Crystal	Space group	Theory	Magnetic moment [μB per atom]
tetragonal Ta₂MoFe	P4/mmm, tetragonal	LDA	0.09